DFT results

## monoclinic zirconium dioxide, Ta replacing Zr adjacent to N replacing O, defect charge -1, O site with CN = 4, C1 point symmetry
r²SCAN results
bond length r(N–Ta) in the defect centre: 2.083 angstrom
net μ_spin: 1 Bohr magnetons